{"formula": "AgPt2LaSi2", "sg": "#164", "xc": "HSE06", "density of states within about 0.2 eV of the Fermi energy [states/eV per atom]": 0.424}